* unsupported (100) nanosheet of 8 cation layers taken from cubic rock-salt MgO (Fm-3m), (2×2) surface cell of 35 Å², 1 H2O adsorbed per side: r2SCAN+rVV10 (remark: not checked against measurements) energy relative to the bulk rock salt (Fm-3m) phase and free H2O at 0 K 133.8 meV per cation